Q: What does r2SCAN+U give for Na$_{2}$CaCoF$_{6}$ in P2$_{1}$/c, No. 14?
A: The μ_Co is 2.64 Bohr magnetons.